With PBE+U, we obtain for K2TiO3 in Immm an electron effective mass m* of 0.99 m_e.
Calculations on GeSi2 in #119 (+1% uniaxial strain along [001]) with DFT (PBEsol) yield an electron effective mass m* of 0.27 m_e.
With DFT (PBE), we obtain for Cu2InAlSe4 in #164 (+2.25% uniaxial strain along [11-20]) an electron effective mass m* of 0.14 m_e.
With DFT-LDA, we obtain for MoSeTe in P-6m2 (remark: doubtful) an electron effective mass m* of 0.48 m_e.
With r2SCAN meta-GGA, we obtain for AsB3O6 in #5 (+3% uniaxial strain along [001]) an electron effective mass m* of 1.35 m_e.
Calculations on cubic Li3Bi in Fm-3m (-2.25% uniaxial strain along [111], other dimensions held) with LDA (VWN) yield an electron effective mass m* of 0.36 m_e.
With revTPSS, we obtain for MgZn2O3 in R3 an electron effective mass m* of 0.21 m_e.
Calculations on AlInN2 in #8 with DFT (PBEsol) yield an electron effective mass m* of 0.16 m_e.
With DFT (PBEsol), we obtain for scheelite-type hafnium germanate (at 10 GPa) an electron effective mass m* of 0.75 m_e.
With optB86b-vdW, we obtain for Zn2HfSiO6 in #146 an electron effective mass m* of 0.35 m_e.
With DFT (PBEsol), we obtain for Tl2Ge2Cl3Br3 in #115 (remark: doubtful: the gap is so narrow that the bands may be inverted) an electron effective mass m* of 0.06 m_e.
Calculations on Hg2Mg2S3Se in #156 with mBJ yield an electron effective mass m* of 0.22 m_e.
Calculations on WMo3O12 in #6 (+0.5% biaxial strain in the (001) plane) with rVV10 yield an electron effective mass m* of 1.02 m_e.
Calculations on rock-salt RbH in Fm-3m with DFT (PBEsol) yield an electron effective mass m* of 0.46 m_e.
Calculations on In3AlN4 in Pm with optB88-vdW yield an electron effective mass m* of 0.08 m_e.
Calculations on Cu3NbS2O2 in #35 with rSCAN yield an electron effective mass m* of 0.46 m_e.
Calculations on InGa2AlO6 in #146 with DFT (PBEsol) yield an electron effective mass m* of 0.24 m_e.
Calculations on CsLiAu2Cl6 in #119 with DFT (PBE) yield an electron effective mass m* of 0.16 m_e.
With MS2, we obtain for TiSn2SiO8 in #156 an electron effective mass m* of 0.78 m_e.
Calculations on Hf2ZrTiO8 in #35 with DFT (PBE) (remark: doubtful) yield an electron effective mass m* of 1.48 m_e.
With PBEsol+U, we obtain for CdZnW2O8 in P2 (+0.8% biaxial strain in the (100) plane) (remark: doubtful) an electron effective mass m* of 1.90 m_e.
Calculations on Ge5SiP6 in #8 (+2.4% uniaxial strain along [100]) with DFT-LDA (remark: doubtful: the gap is so narrow that the bands may be inverted) yield an electron effective mass m* of 0.30 m_e.
Calculations on K2Na2H4SeS3 in Cm (+2.25% shear strain between [100] and [010]) with DFT-LDA yield an electron effective mass m* of 0.32 m_e.
Calculations on Pb2ZrSnO6 in #25 with DFT (PBEsol) yield an electron effective mass m* of 0.34 m_e.